formula; space group; system; theory; remark; result
MgCl2(10-14) surface; -; top Mg atom (originally bonded to 5 Cl) carrying 1 THF, 1.56 nm² cell; r2SCAN+rVV10; -; "Bader charge on Mg 1.75 e; summed ligand Bader charge 0.00 e; outward atomic displacement of Mg 0.31 Å; shortest surface bond of the Mg atom 2.44 Å; Nb(Mg–surface), remaining 5"
C; Fd-3m; magnesium on a lattice site (Mg_C); r2SCAN; this charge state isn't settled; Q_Bader(Mg), q = +1 1.60 e
α-AlF3; -; magnesium at an interstitial site (Mg_i); r2SCAN; the guest may have taken a host atom's site; Q_Bader(Mg), q = 0 1.80 e
alpha-As2Te3; C2/m; magnesium atom occupying an arsenic lattice site (Mg_As), on the 4i site with 6 Te neighbours at a mean 2.88 Å; r2SCAN+rVV10; -; Q_Bader(Mg), q = -1 1.62 e